pristine Cu(111), trihydrido(trimethylamine)aluminium adsorbed on a full inhibitor layer of butanethiol (bound by BuSH → C4H9S* + ½ H2; 6.1 per nm²), 1.48 nm² surface unit cell; rev-vdW-DF2//r²SCAN+rVV10 (remark: not checked against measurements); molecular adsorption energy (negative if bound): -0.26 eV
pristine W(110), MoCl5 adsorbed on a full inhibitor layer of pinacolborane (bound by HBpin → BC6H12O2* + ½ H2; 2.7 per nm²), less one molecule per cell,, 1.48 nm² surface unit cell; rev-vdW-DF2//r²SCAN+rVV10 (remark: not checked against measurements); molecular adsorption energy (negative if bound): -6.11 eV
monoclinic HfO2(-111) hydroxylated to 2.3 OH/nm² at terminal sites and 2.3 OH/nm² at bridging sites, MoO2Cl2 adsorbed on a full inhibitor layer of (dimethylamino)trimethylsilane (bound by SiMe3(NMe2) + H* → SiC3H9* + C2H7N; 3.1 per nm²), less one molecule per cell,, 1.31 nm² surface unit cell; ωB97M-V//r²SCAN+rVV10 (remark: not checked against measurements; the reference layer relaxed to a lower form); molecular adsorption energy (negative if bound): -2.09 eV
pristine Ru(0001), tricarbonyl(trimethylenemethane)ruthenium adsorbed on a full inhibitor layer of benzenethiol (bound by PhSH → C6H5S* + ½ H2; 1.9 per nm²), 1.57 nm² surface unit cell; optB88-vdW//r²SCAN+rVV10 (remark: not checked against measurements); molecular adsorption energy (negative if bound): -0.69 eV
pristine Mo(110), MoO2Cl2 adsorbed on a full inhibitor layer of octylphosphonic acid (bound by OctPO3H2 → PC8H18O3* + ½ H2; 5.9 per nm²), 1.54 nm² surface unit cell; optB88-vdW//r²SCAN+rVV10 (remark: not checked against measurements); molecular adsorption energy (negative if bound): -0.65 eV
uncovered cubic TaN(100) in a distorted form, MoO2Cl2 adsorbed on a full inhibitor layer of acetic acid (bound by AcOH → C2H3O2* + ½ H2; 5.2 per nm²), less one molecule per cell,, 1.54 nm² surface unit cell; rev-vdW-DF2//r²SCAN+rVV10 (remark: not checked against measurements; its electronic state is in doubt; the ideal slab's distortion is peculiar to this cell); molecular adsorption energy (negative if bound): -3.59 eV
amorphous Si3N4 with 4.3×10¹⁴ cm⁻² NH2 and 4.3×10¹⁴ cm⁻² NH, tetrakis(dimethylamido)hafnium adsorbed on a full inhibitor layer of 1,2-ethanedithiol (bound by ethanedithiol + NH2* → C2H5S2* + NH3; 3.4 per nm²), less one molecule per cell,, 1.16 nm² surface unit cell; HSE06-D3(BJ)//r²SCAN+rVV10 (remark: not checked against measurements; one patch of a glass that a learned potential made; the reference layer relaxed to a lower form; the slab has a lower form); molecular adsorption energy (negative if bound): -1.03 eV
fully OH-covered 4H-SiC(0001) with one OH on each top Si site, tetrakis(ethylmethylamido)hafnium adsorbed, 1.80 nm² surface unit cell; r²SCAN+rVV10 (remark: not checked against measurements; on the hexagonally stacked one of this polytype's two terraces); molecular adsorption energy (negative if bound): -0.82 eV